Computed values

## PtSTe/MoSe2 heterobilayer
r2SCAN+rVV10 with HSE06 band edges results
electron barrier from the lower sheet into the upper: 0.0328 eV

## NaMgF3(010) [Pnma] on a GaAs(110) [F-43m] substrate
r2SCAN+rVV10 results
work of separation: 0.335 J/m²
shortest distance across: 1.90 Å
interface dipole: -1.10 eV

## SrAu2O4(110) [I41/a]/AlInP2(100) [P-4m2] [zincblende (110)]
r2SCAN+rVV10 with HSE06 band edges results
valence offset (film less substrate): -0.903 eV
conduction offset (film less substrate): 0.0382 eV

## Eu on Ga2AsP(001)
r2SCAN with HSE06 band edges results
remark: this method failed a lab check: a barrier's change between two contacts on one III–V crystal; this method failed a lab check: a barrier's change between two nitrides or other such compounds on Si or Ge
electron barrier: 0.672 eV
hole barrier: 1.14 eV